{"compound": "W2Rh3Ir3", "space_group": "Pm", "method": "DFT-r2SCAN", "Rh–Ir nearest-neighbor distance [Å]": 2.69, "distance between nearest rhodium atoms [Å]": 2.69, "W–Ir nearest-neighbor distance [Å]": 2.69}
{"compound": "Au3AlSn2", "space_group": "Pm", "method": "DFT-r2SCAN", "imaginary part of the interband dielectric function at 0.5 eV": 120, "imaginary part of the interband dielectric function at 0.75 eV": 73, "imaginary part of the interband dielectric function at 1 eV": 64, "imaginary part of the interband dielectric function at 1.25 eV": 46, "imaginary part of the interband dielectric function at 1.5 eV": 34, "imaginary part of the interband dielectric function at 2 eV": 23}
{"compound": "Ti2CrCoIr2Ga2", "space_group": "P-4m2", "method": "DFT-r2SCAN", "formation energy [eV/atom]": -0.68}
{"compound": "VMn3P4", "space_group": "Pm", "method": "DFT-r2SCAN", "net spin moment [μ_B/atom]": 0.00}